{"formula": "α-cristobalite SiO2(101) with 4.9 single silanols per nm²", "case": "band of the Al-O stretch of OH bonded to Al (one mode per cell) at the reacting site after the step Al-O-H* + HfCl4 → Al-O-HfCl3* + HCl (earlier: AlMe3 monomer binds at O-H and loses Me as CH4, then H2O replaces the grafted group's Me with OH, releasing CH4 (twice)), 1.6 nm² cell", "xc": "r2SCAN+rVV10", "remark": "not checked against measurements; the product may have lower forms; less sure, as it couples to atoms that were held", "infrared intensity per cell for polarization perpendicular to the surface [km/mol]": 33}